DFT results

Calculations on the reaction HCOOH* → CHOH* + O* on Ru(10-15) precovered with 1.2 chd per nm² (1.69 nm² cell, chd: 1,3-cyclohexadiene) with optB88-vdW//rev-vdW-DF2 (remark: the same calculation in rev-vdW-DF2 missed its lab check on clean surfaces' barriers; any barrier to entering the layer is left out) yield an energy of the transition state relative to the gas-phase reactant of -0.48 eV.